DFT results

Within PBEsol, Al₄CO₄ (space group Cmc2₁, #36) (-1% isotropic strain within the (001) plane) is found to have a conduction-band effective mass of 0.39 m0. Within HSE06, Se (space group Pm3̄m, #221) is found to have a DOS near EF (about ±0.2 eV) of 0.445 states/eV per atom and an average vF of 17.64 10⁵ m/s. Cd₂Ba₂As₂O (space group I4/mmm, #139) was studied in MACE-MPA-0 (machine-learned potential), where its Voigt–Reuss–Hill shear modulus equals 20.51 GPa, its polycrystalline Young's modulus (Hill) equals 53.53 GPa, its elastic modulus C11 equals 74.91 GPa, its elastic modulus C12 equals 50.91 GPa, its elastic modulus C13 equals 22.17 GPa and its elastic modulus C33 equals 75.14 GPa. Within PET-OMat-S (machine-learned potential), SnIn₂ (space group Fm3̄m, #225) is found to have a heat of formation of 0.01 eV/atom. Ge₅MoRh₄ (space group P4/mmm, #123) was studied in LDA (VWN), where its DOS near EF (about ±0.2 eV) equals 0.665 states/eV per atom. Within r2SCAN, WAs (space group P4/nmm) is found to have a heat of formation of 0.15 eV/atom. Within PBEsol, Co₂FeS₄ (space group C2/m, #12) is found to have a computed energy band gap of 0.00 eV. MnHf₄ (space group I4/m, #87) (using the Ta₄Mn cell parameters) was studied in WC, where its computed energy band gap equals 0.00 eV. NaInHfF6 (space group P312) (+2% biaxial strain in the (10-10) plane) was studied in HSE06+BSE, where its ground-state direct-exciton binding energy equals 1.282 eV, its first bright exciton energy EX equals 4.378 eV and its RI at 589 nm (incl. excitons) equals 1.742. C₆H₈Cl₂N₂Ni (space group P2/c, #13) was studied in rVV10, where its average volume per atom equals 10.8 Å^3/atom. ordered CdSe₀.₂₅Te₀.₇₅ (space group P3m1, #156) was studied in PBEsol, where its Voigt–Reuss–Hill shear modulus equals 13.78 GPa, its polycrystalline Young's modulus (Hill) equals 37.34 GPa, its elastic modulus C11 equals 62.35 GPa, its elastic modulus C12 equals 35.81 GPa and its elastic modulus C13 equals 29.65 GPa. RuRbO₃ (space group R3̄m, #166) (using the KRuO₃ cell parameters) was studied in r2SCAN, where its DOS near EF (about ±0.2 eV) equals 0.478 states/eV per atom.